Calculated properties

At the r²SCAN+rVV10 level, Pd(001) on HfO2(−111) (baddeleyite structure) (remark: this method failed a lab check: a work of adhesion's change between two substrates) shows a work of separation of 1.36 J/m^2, an adhesion work (no more than twice the surface energy of the metal) of 1.36 J/m^2 and a contact angle of 110 degrees.
According to r²SCAN+rVV10, SiC(110) (F4̄3m) deposited on La₂Zr₂O₇(110) has a work of separation of 1.37 J/m^2, a shortest interfacial contact distance of 1.67 angstrom and an interface dipole potential of 1.50 eV.
At the r²SCAN+rVV10 level, cubic CuI(110) deposited on InGaAs₂(112) [zincblende (110)], coincidence cell 2 shows a work of separation of 0.90 J/m^2, a shortest interfacial contact distance of 2.31 angstrom and an interface dipole energy of -0.06 eV.
At the DFT-r2SCAN level, a Zn₃Al/amorphous Al₂O₃ gate stack (remark: a learned potential made the glass; this method failed a lab check: effective work function on HfO₂) shows an effective work function (EWF) of 3.732 eV.
At the r²SCAN+rVV10 level, FePt(100) deposited on In₄Te₃(010) shows a shortest interfacial contact distance of 2.65 angstrom and an interface dipole potential of 0.88 eV.
At the r²SCAN+rVV10 level, Pnma Rb2ZnCl4(001) on F-43m SiGe(110) shows a work of separation of 0.33 J/m^2, a shortest interfacial contact distance of 2.32 angstrom and an interface dipole potential of -1.35 eV.
According to r²SCAN+rVV10 with HSE06 band edges, AsS₂(100) on a rhombohedral Al₂O₃(0001) substrate has a valence band lineup (AsS₂ measured from Al₂O₃) of 1.70 eV and a conduction band lineup (AsS₂ measured from Al₂O₃) of -4.45 eV.
According to r²SCAN+rVV10, Sn(100) on Si2N2O(010) (sinoite structure) has a metal–substrate distance of 2.26 angstrom.
At the r²SCAN+rVV10 with HSE06 band edges level, TaO₂(100) on an AgAlTe₂(101) substrate (remark: this method failed a lab check: a barrier's change between two metals on one substrate) shows an electron Schottky barrier of 1.07 eV and a hole Schottky barrier of 0.89 eV.
According to r²SCAN+rVV10, Cu₂CdGeSe₄(001) deposited on SnO(001) has a work of separation of 0.32 J/m^2, a shortest interfacial contact distance of 2.61 angstrom and an interface dipole potential of 0.78 eV.
At the r²SCAN+rVV10 level, BeO(101̄0) deposited on HgI₂(001) shows a work of separation of 0.34 J/m^2, a shortest interfacial contact distance of 2.98 angstrom and an interface dipole potential of 0.53 eV.
According to r²SCAN+rVV10 with HSE06 band edges, I-42d AgInTe2(110) on I-42d AgGaTe2(110) (remark: not checked against measurements) has a valence band lineup (AgInTe₂ measured from AgGaTe₂) of 0.00 eV and a conduction band lineup (AgInTe₂ measured from AgGaTe₂) of -0.26 eV.
According to r²SCAN+rVV10 with HSE06 band edges, Cu₂ZnSnSe₄(001) on a NaTmS₂(101̄4) substrate (remark: 4f levels left out) has a valence band lineup (Cu₂ZnSnSe₄ measured from NaTmS₂) of 1.60 eV and a conduction band lineup (Cu₂ZnSnSe₄ measured from NaTmS₂) of -0.80 eV.
According to r²SCAN+rVV10 with HSE06 band edges, GeSe(001) on a NdGaO₃(100) substrate (remark: 4f levels left out) has a valence band lineup (GeSe measured from NdGaO₃) of 2.77 eV and a conduction band lineup (GeSe measured from NdGaO₃) of -1.57 eV.
According to DFT-r2SCAN, C_(Ge,Si) at the PtSi(110)/Si₀.₅Ge₀.₅(111) interface (0.63×10¹⁴ per cm²) (remark: another sort of site lies lower; the Fermi level reaches a band edge; an idealized interface; this method failed its lab check) has an n-type SBH modulation by the interfacial dopant, relative to the undoped contact of -0.01 eV.
According to r²SCAN+rVV10, P42/n Hf3Ge(110) on R3m MoS2(0001) has a shortest interfacial contact distance of 2.42 angstrom and an interface dipole potential of -1.03 eV.